[DFT-r2SCAN] NiMg2 (space group No. 70): interband ε2 (0.5 eV) = 86, interband ε2 (0.75 eV) = 31, interband ε2 (1 eV) = 25, interband ε2 (1.25 eV) = 22, interband ε2 (1.5 eV) = 17, interband ε2 (2 eV) = 17
[DFT-r2SCAN] CuBa2TeO6 (space group No. 2): elastic constant (C24) = -3.2 GPa, elastic constant (C25) = -8.8 GPa, elastic constant (C26) = -2.9 GPa, elastic constant (C34) = 2.0 GPa, elastic constant (C35) = -4.4 GPa, elastic constant (C36) = -1.8 GPa
[DFT-r2SCAN] Cu2Si (space group Cmcm): interband ε2 (0.5 eV) = 81, interband ε2 (0.75 eV) = 66, interband ε2 (1 eV) = 54, interband ε2 (1.25 eV) = 46, interband ε2 (1.5 eV) = 28, interband ε2 (2 eV) = 22
[DFT-r2SCAN] BaLaMg4Pt2 (space group Amm2): nearest neighbours (Mg–Pt) = 2.76 Å, nearest neighbours (Ba–Pt) = 3.08 Å, nearest neighbours (La–Pt) = 3.17 Å
[r2SCAN+U+rVV10 shifted to the HSE06 gap] CoCl2·2H2O (space group No. 12): refractive index at 589 nm (along b) = 1.68, refractive index at 589 nm (at 41° from a) = 1.70, refractive index at 589 nm (at 49° from c) = 1.76; vs experimental value: refractive index = 1.62
[DFT-r2SCAN] Fe2ScB2C (space group No. 139): wavelength (dip in reflectance) = 420 nm, reflectance (dip in reflectance) = 46 %
[r2SCAN+rVV10] CdCsAsSe3 (space group No. 14): energy of formation = -0.76 eV/atom
[DFT-r2SCAN] Rb3AuPb4 (space group Pmmn): computed band gap = 0.54 eV
[r2SCAN+rVV10] NiY6Br10 (space group No. 2): hole mass (at 10° from b) = 0.82 m_e, hole mass (at 23° from the normal to the bc plane) = 2.1 m_e, hole mass (at 8° from the normal to the ab plane) = 6.6 m_e
[DFT-r2SCAN] Ge2P2S6 (space group P21/c): bulk over shear modulus = 1.50, longitudinal sound speed = 3.64 km/s, transverse sound speed = 2.16 km/s, mean sound speed = 2.39 km/s, Debye temperature = 250 K, minimum lattice thermal conductivity = 0.55 W/(m K)
[r2SCAN+rVV10] C13H17N3OS (space group No. 2): volume = 8.9 Å³/atom
[DFT-r2SCAN] YbNaP2S6 (space group No. 2): mean Bader charge (Na) = 0.89 e, mean Bader charge (Yb) = 1.87 e, mean Bader charge (P) = 1.39 e, mean Bader charge (S) = -0.92 e
[r2SCAN+rVV10] Ca2PdIn (space group R3m): volume = 25.9 Å³/atom
[r2SCAN+U] VCa2O3 (space group No. 71): electrons per atom (filled shells, V 3d) = 3.5, band centre from the valence band top (filled shells, V 3d) = -1.07 eV, electrons per atom (filled shells, O 2p) = 5.3, band centre from the valence band top (filled shells, O 2p) = -3.85 eV
[DFT-r2SCAN] P-phase NbNaO3 (space group No. 57): nearest neighbours (Nb–O) = 1.88 Å, nearest neighbours (Na–O) = 2.34 Å
[DFT-r2SCAN] NaYbSe2 (space group R-3m): energy of formation = -1.76 eV/atom
[DFT-r2SCAN] C15 Ni2La (space group No. 227): interband ε2 (3 eV) = 21, interband ε2 (5 eV) = 8.3
[DFT-r2SCAN] AlCuLa (space group No. 189): states at the Fermi level per eV per atom of its element (La 5d) = 0.85, states at the Fermi level per eV per atom of its element (La 4f) = 0.062, states at the Fermi level per eV per atom of its element (Cu 3d) = 0.075, states at the Fermi level per eV per atom of its element (Al 3p) = 0.33
[r2SCAN+rVV10] Hg5S4Cl2 (space group No. 8): electrons per atom (filled shells, Hg 5d) = 9.9, band centre from the valence band top (filled shells, Hg 5d) = -6.23 eV, electrons per atom (filled shells, S 3p) = 5.0, band centre from the valence band top (filled shells, S 3p) = -2.56 eV, electrons per atom (filled shells, Cl 3p) = 5.6, band centre from the valence band top (filled shells, Cl 3p) = -2.31 eV
[r2SCAN+SOC] GaPd4Mn3 (space group No. 139): orbital moments (spins along c, Pd) = 0.007 μB, orbital moments (spins along a, Pd) = 0.006 μB
[DFT-HSE06] V2Cr3Mn3O16 (space group No. 1): computed least direct gap = 1.99 eV
[DFT-r2SCAN] FeMn2 (space group No. 8): states at the Fermi level = 0.55 per eV per atom
[DFT-r2SCAN] SrPt2Ga2 (space group I4/mmm): colour CIELAB (L*) = 83, colour CIELAB (a*) = -6, colour CIELAB (b*) = 12, colour CIELAB (C*) = 14
[DFT-r2SCAN] CaC6 (space group No. 166): plasma frequency = 6.04 eV, rms Fermi velocity = 8.49 ×10⁵ m/s, resistivity times mean free path = 11.8 ×10⁻¹⁶ Ω m², lowest plasma frequency = 3.39 eV, highest plasma frequency = 7.00 eV, resistivity times mean free path along best axis = 8.99 ×10⁻¹⁶ Ω m²
[DFT-r2SCAN] Y3FeB7 (space group Cmcm): elastic constant (C11) = 346 GPa, elastic constant (C12) = 82.0 GPa, elastic constant (C13) = 78.6 GPa, elastic constant (C22) = 331 GPa, elastic constant (C23) = 78.1 GPa, elastic constant (C33) = 369 GPa
[DFT-r2SCAN] AlGa5La6 (space group No. 71): width of hyperbolic range = 0.00 eV, mean interband ε2 from 800 to 2500 nm = 38
[DFT-r2SCAN] Bi25O38 (space group No. 1): mean electron mass = 26.00 m_e
[DFT-r2SCAN] Ir5Fe (space group No. 65): shear modulus = 191 GPa, Young's modulus = 479 GPa, Poisson ratio = 0.26, density = 20.2 g/cm³, hydrostatic bulk modulus = 326 GPa, universal anisotropy index = 0.28
[DFT-r2SCAN] SrSiO3 (space group No. 33): elastic constant (C44) = 5.5 GPa, elastic constant (C55) = 34.6 GPa, elastic constant (C66) = 31.2 GPa
[r2SCAN+U] NaMnS2O8 (space group No. 12): volume = 12.2 Å³/atom
[DFT-r2SCAN] Au2PtIrBa6 (space group No. 146): electrons per atom (filled shells, Ba 5p) = 6.0, band centre from the Fermi level (filled shells, Ba 5p) = -13.98 eV, electrons per atom (filled shells, Ir 5d) = 8.9, band centre from the Fermi level (filled shells, Ir 5d) = -1.64 eV, electrons per atom (filled shells, Pt 5d) = 9.6, band centre from the Fermi level (filled shells, Pt 5d) = -2.66 eV
[DFT-r2SCAN] BaGeSi (space group No. 187): energy of formation = -0.44 eV/atom